CoRu3 (space group P-6m2), Ru migration by the vacancy mechanism, path: the easiest; r2SCAN on a learned potential's paths; migration barrier: 2.06 eV